First-principles data

At the PBE level, rhombohedral PbMgSSe [R3m] (pressurized to 4 GPa) shows a unit-cell parameter a of 4.033 angstrom, a lattice parameter c of 22.01 angstrom, a mass density of 5.502 g/cm3, an average nearest-neighbor distance of 2.525 angstrom, a shortest Se–X distance (X in the first shell) of 2.552 angstrom and a longest Se bond length in the first coordination shell of 2.552 angstrom.